Compound & Space group & System & Theory & Remark & Directionally averaged lattice thermal conductivity κ$_{lat}$ at room temperature from r2SCAN+U with van der Waals corrections [W/m·K] & Lattice thermal conductivity along the least conductive direction at room temperature (BTE, r2SCAN+U) [W/m·K] & Lattice thermal conductivity anisotropy κ$_{max}$/κ$_{min}$ at room temperature (r2SCAN+U, BTE) \\
\hline
ordered W$_{0.5}$Mo$_{0.5}$F$_{3}$ & R-3, no. 148 & temperature: 300 & Boltzmann equation in r2SCAN+U+rVV10 & without scattering by spins & 6.3 & 5.28 & 1.61 \\
TiNi$_{2}$O$_{4}$ & Fd-3m, no. 227 & temperature: 300 & Boltzmann equation in r2SCAN+U+rVV10 & without scattering by spins & 25.6 & 25.59 & 1.00 \\